Simulation summary

Q: What does PBE give for Li2Ca4Te5 in Imm2, No. 44?
A: The net magnetic moment is 0.00 μB per atom.

Task: estimate the r2SCAN result for Co6Ga5Ge3 in R3m, No. 160.
Answer: theoretical band gap 0.00 eV

Q: What does r²SCAN+U give for MnCrO4 in Pca21, No. 29?
A: The formation energy is -1.89 eV per atom.

Task: estimate the r2SCAN result for HfRuRh2 in P3121, No. 152.
Answer: theoretical band gap 0.00 eV